| Crystal | Case | Method | Remark | Bond length O-Mo [Å] | Bond length O-Hf (to the surface) [Å] | Height above the adsorbate-free surface's top heavy atom [Å] |
|---|---|---|---|---|---|---|
| hydroxylated monoclinic (-111) HfO2 with surface densities of 2.3 × 10¹⁴ cm⁻² terminal OH, 2.3 × 10¹⁴ cm⁻² bridging OH and 2.3 × 10¹⁴ cm⁻² H2O | O atom (bonded to Mo, and to Hf of the surface) of intact adsorbed MoO2Cl2, θ = 0.76 nm⁻² | r2SCAN+rVV10 | a bond of the surface opens | 1.77 | 2.20 | 0.2 |